Compound & Symmetry & System & Method & Mean atomic volume [Å^3/atom] \\
\hline
rhombohedral PdRhBa₂ & R3m & +0.75% uniaxial strain along [1-100] & PET-OMAD-S (machine-learned potential) & 37 \\